Simulation summary

the Ti-Ru-Pt-Al compound Ti₂Ru₄PtAl₃ [R3m, #160] (under uniaxial strain of +3% in the [0001] direction) was studied in PET-OMat-S (machine-learned potential), where its total energy per atom referenced to zero strain equals 9.272 meV per atom and its uniaxial stress σ (positive in tension) equals 6.840 GPa.
ordered GaAs₀.₈Sb₀.₂ [Cm, #8] (under uniaxial strain of +4.5% in the [010] direction) was studied in PET-OMat-S (machine-learned potential), where its total energy per atom referenced to zero strain equals 13.33 meV per atom and its uniaxial stress σ (positive in tension) equals 3.676 GPa.
Within rigid-ion Morse (force field), Ba₃ZrTi₂O₉ (barium zirconium titanium oxide) [Amm2, #38] (ε_biax = +2% in the (001) plane) (remark: doubtful) is found to have a total energy per atom referenced to zero strain of 11.09 meV per atom and a mean in-plane stress σ∥ (positive = tensile) of 6.378 GPa.
Within DFT (r2SCAN), Al2CTe [R3m] (+4.5% shear strain between [1-100] and [0001]) is found to have a total energy per atom referenced to zero strain of 3.220 meV per atom and a shearing stress (τ) of 1.155 GPa.
Within SevenNet-l3i5 (machine-learned potential), Ruddlesden–Popper Li₂Nb₂O₇Sr [I4/mmm, #139] (under uniaxial strain of +1% in the [001] direction) is found to have a total energy per atom referenced to zero strain of 0.285 meV per atom and a uniaxial stress σ (positive in tension) of 0.744 GPa.
ordered NiGe₀.₂₅Si₀.₇₅ [R3, #146] (under uniaxial strain of +2.4% in the [11̄00] direction) was studied in MACE-MPA-0 (machine-learned potential), where its total energy per atom referenced to zero strain equals 3.146 meV per atom and its uniaxial stress σ (positive in tension) equals 3.458 GPa.
AlAs₂In₂Sb [Imm2, #44] (under uniaxial strain of -2% in the [001] direction) was studied in DFT (PBEsol), where its total energy per atom referenced to zero strain equals 1.614 meV per atom and its uniaxial stress σ (positive in tension) equals -0.900 GPa.
Zr2Br3Cl5 [P1] (+2% biaxial strain in the (001) plane, other dimensions held) was studied in PET-MAD-S 1.6+D3(BJ) (machine-learned potential), where its total energy per atom referenced to zero strain equals 2.220 meV per atom and its mean in-plane stress σ∥ (positive = tensile) equals 0.559 GPa.
Within DFT (r2SCAN), Ge7Si [P3m1] (-2.25% uniaxial strain along [11-20]) is found to have a total energy per atom referenced to zero strain of 5.369 meV per atom and a uniaxial stress σ (positive in tension) of -3.494 GPa.
Within MACE-MPA-0 (machine-learned potential), ordered Sn₀.₅Ge₀.₅O₂ [P2₁/c, #14] (ε_biax = +3% in the (001) plane) is found to have a total energy per atom referenced to zero strain of 17.59 meV per atom and a mean in-plane stress σ∥ (positive = tensile) of 7.887 GPa.
AlGa₂In₂N₆Sc [Cm, #8] (+1% strain along the [001] axis, no transverse cell relaxation) was studied in MACE-MPA-0 (machine-learned potential), where its total energy per atom referenced to zero strain equals 0.858 meV per atom and its uniaxial stress σ (positive in tension) equals 2.068 GPa.
hexagonal-diamond germanium (under uniaxial strain of -2.25% in the [112̄0] direction) was studied in GFN1-xTB (tight binding), where its total energy per atom referenced to zero strain equals 3.843 meV per atom and its uniaxial stress σ (positive in tension) equals -2.299 GPa.
Within SevenNet-0 (machine-learned potential), Li₂FeNiO₄ (lithium iron nickel oxide) [I4̄m2, #119] (ε_biax = +0.8% in the (110) plane) is found to have a total energy per atom referenced to zero strain of 0.578 meV per atom and a mean in-plane stress σ∥ (positive = tensile) of 1.275 GPa.
beta-zirconium(IV) molybdate (ε_biax = +1.5% in the (010) plane) was studied in PET-OMat-S (machine-learned potential), where its total energy per atom referenced to zero strain equals 2.636 meV per atom and its mean in-plane stress σ∥ (positive = tensile) equals 2.120 GPa.
InCu7O4 [C2/m] (-1% biaxial strain in the (100) plane) was studied in DFT (PBEsol), where its total energy per atom referenced to zero strain equals 0.320 meV per atom and its mean in-plane stress σ∥ (positive = tensile) equals -0.315 GPa.
Within MACE-MPA-0 (machine-learned potential), KLaSi₄ (potassium lanthanum silicide) [Pmmm, #47] (ε_biax = +3% in the (100) plane) is found to have a total energy per atom referenced to zero strain of 8.100 meV per atom and a mean in-plane stress σ∥ (positive = tensile) of 1.834 GPa.
Within DFT (PBE), ordered NbAs₀.₅P₀.₅ [Imm2, #44] (under uniaxial strain of -0.5% in the [100] direction) is found to have a total energy per atom referenced to zero strain of 0.272 meV per atom and a uniaxial stress σ (positive in tension) of -1.108 GPa.
SSe₅Sn₂Ti [P3m1, #156] (under uniaxial strain of +3% in the [112̄0] direction) was studied in DFT (LDA), where its total energy per atom referenced to zero strain equals 6.388 meV per atom and its uniaxial stress σ (positive in tension) equals 2.963 GPa.
Within CHGNet 0.3.0 (machine-learned potential), Cd₅ZnS₆ (cadmium zinc sulfide) [P3m1, #156] ((0001)-plane biaxial strain: +1%, cell clamped out of plane) is found to have a total energy per atom referenced to zero strain of 1.601 meV per atom and a mean in-plane stress σ∥ (positive = tensile) of 0.991 GPa.
Within DFT (PBEsol), Ruddlesden–Popper La₂Li₂O₁₀Ti₃ (ε_biax = -1% in the (110) plane) is found to have a total energy per atom referenced to zero strain of 1.981 meV per atom and a mean in-plane stress σ∥ (positive = tensile) of -2.471 GPa.
zinc-blende gallium(III) antimonide [F4̄3m, #216] (-2.4% strain along the [001] axis, no transverse cell relaxation) was studied in DFT (LDA), where its total energy per atom referenced to zero strain equals 4.743 meV per atom and its uniaxial stress σ (positive in tension) equals -2.187 GPa.
Within rigid-ion Morse (force field), Ba3Ti2SnO9 [Pmm2] (+4.5% uniaxial strain along [010]) (remark: doubtful) is found to have a total energy per atom referenced to zero strain of 12.03 meV per atom and a uniaxial stress σ (positive in tension) of 6.169 GPa.
Within PET-OMat-S (machine-learned potential), ScGa2AlN4 [P3m1] (+1.2% biaxial strain in the (0001) plane) is found to have a total energy per atom referenced to zero strain of 3.601 meV per atom and a mean in-plane stress σ∥ (positive = tensile) of 3.818 GPa.
Within PET-MAD-S 1.6 (machine-learned potential), ordered NiSi₀.₂₅Ge₀.₇₅ [Pm, #6] ((001)-plane biaxial strain: +2%, cell clamped out of plane) is found to have a total energy per atom referenced to zero strain of 4.918 meV per atom and a mean in-plane stress σ∥ (positive = tensile) of 6.406 GPa.
Within PBE+D3(BJ), ordered W₀.₅Mo₀.₅SSe [P6̄m2, #187] (ε_biax = +3.6% in the (0001) plane) is found to have a total energy per atom referenced to zero strain of 35.96 meV per atom and a mean in-plane stress σ∥ (positive = tensile) of 8.043 GPa.
Within SevenNet-0 (machine-learned potential), Sc2TaNbO8 [P2] (-2.25% uniaxial strain along [001]) is found to have a total energy per atom referenced to zero strain of 3.637 meV per atom and a uniaxial stress σ (positive in tension) of -4.223 GPa.
Within EAM (force field), the Co-Fe compound CoFe [Amm2, #38] ((100)-plane biaxial strain: +2.4%, cell clamped out of plane) is found to have a total energy per atom referenced to zero strain of 16.63 meV per atom and a mean in-plane stress σ∥ (positive = tensile) of 9.212 GPa.
La₄CuAlO₈ (lanthanum copper aluminum oxide) [C2/m, #12] (ε_biax = -1.2% in the (010) plane) was studied in MACE-MPA-0 (machine-learned potential), where its total energy per atom referenced to zero strain equals 2.753 meV per atom and its mean in-plane stress σ∥ (positive = tensile) equals -2.679 GPa.
the Ru-Fe compound RuFe [Cm, #8] ((001)-plane biaxial strain: +1%, cell clamped out of plane) was studied in MACE-MPA-0 (machine-learned potential), where its total energy per atom referenced to zero strain equals 3.235 meV per atom and its mean in-plane stress σ∥ (positive = tensile) equals 3.953 GPa.
lithium metatitanate [Immm, #71] (shear strain of +1.12% between the [001] and [100] directions) was studied in PET-MAD-S 1.6 (machine-learned potential), where its total energy per atom referenced to zero strain equals 0.057 meV per atom and its shearing stress (τ) equals 0.243 GPa.
Within PET-OMAD-S (machine-learned potential), baddeleyite-type hafnium(IV) oxide (under uniaxial strain of +1.5% in the [010] direction) is found to have a total energy per atom referenced to zero strain of 1.909 meV per atom and a uniaxial stress σ (positive in tension) of 3.764 GPa.
rhombohedral tetraaluminium tricarbide (ε_biax = +4.5% in the (112̄0) plane) was studied in MACE-MPA-0+D3(BJ) (machine-learned potential), where its total energy per atom referenced to zero strain equals 42.92 meV per atom and its mean in-plane stress σ∥ (positive = tensile) equals 12.80 GPa.